Calculated properties

MgHfTi (space group Cmcm) | r2SCAN meta-GGA | EFG tensor eigenvalue V_zz for Mg: 1.06 ×10²¹ V/m² | EFG asymmetry (Mg): 0.46 | Mg NQCC (absolute value): 5.08 MHz | frequency of the uppermost Mg NQR line: 1.47 MHz | EFG tensor eigenvalue V_zz for Hf: 9.56 ×10²¹ V/m² | EFG asymmetry (Hf): 0.54